First-principles data

Within HSE06, AgCuZnSiTe4 (space group No. 82) is found to have a calculated least direct gap of 1.46 eV, a calculated band gap with spin-orbit coupling of 1.20 eV, a density of 5.64 g/cm³ and an energy above competing phases of 21 meV/atom.
LiSr6La2V3O16 (space group No. 12) was studied in r2SCAN+U, where its formation energy equals -3.10 eV per atom.
Within r2SCAN+rVV10, V2O5·3H2O (space group No. 1) is found to have a calculated band gap of 1.07 eV.
Within r²SCAN, Sc15As8 (space group No. 115) is found to have a formation energy of -1.15 eV per atom.